alphaII-VO(PO₄) by r2SCAN+rVV10 → V 3d orbital occupancy per atom 2.9, DOS-weighted average of E − E_VBM over occupied V 3d states -4.19 eV, P 3p orbital occupancy per atom 1.0, DOS-weighted average of E − E_VBM over occupied P 3p states -5.58 eV, O 2p orbital occupancy per atom 4.8, DOS-weighted average of E − E_VBM over occupied O 2p states -3.26 eV
Ge1 La6 S2 Se3 (C2/m) by r2SCAN+rVV10 → DOS at EF 0.41 per eV per atom
Br5 Cs1 Li1 Pu1 (C2/c) by r2SCAN+rVV10 → volume 36.8 Å³ per atom
Ti6CoGe2 (P-62m) by r2SCAN → electric field gradient Vzz at Co 10.1 ×10²¹ V/m², EFG asymmetry (Co) 0.00, Co NQCC (absolute value) 103 MHz, highest nuclear quadrupole resonance frequency of cobalt 22.1 MHz, electric field gradient Vzz at Ge 10.5 ×10²¹ V/m², EFG asymmetry (Ge) 0.02
C9H18CoN3OS2 (P-1) by r2SCAN+rVV10 shifted to the HSE06 gap → computed onset–gap separation (E_onset − E_gap) 0.27 eV, lowest photon energy with direct absorption coefficient α_dir ≥ 10 μm⁻¹ 3.11 eV, direct absorption coefficient at 589 nm 0.00 per μm, limiting efficiency of a 0.5-micrometre-thick solar cell based on the direct absorption spectrum 6.2 %
Ag6RhBr12 (R-3) by r2SCAN+rVV10 → net magnetic moment μ 0.00 Bohr magnetons per atom
H1 Nb1 S1 Te1 (R3m) by r2SCAN+rVV10 → hull distance 4 meV/atom, cohesive energy Ec 4.45 eV/atom, theoretical density 6.03 g/cm3, formation energy with SOC -0.771 eV/atom
La2 Mg1 Sb4 (P-4m2) by r2SCAN+rVV10 → Sb 5p orbital occupancy per atom 3.7, occupied Sb 5p band centre relative to EF -1.91 eV